Computed values

Q: What does PET-OMat-S (machine-learned potential) give for monoclinic ZnPb₄Te₂Se₃ (Cm, #8)?
A: The atomic volume is 31.1 A^3/atom.

Task: estimate the r2SCAN+D4 result for orthorhombic AtBr₂Cl (Cmc2₁, #36).
Answer: atomic volume 34.3 A^3/atom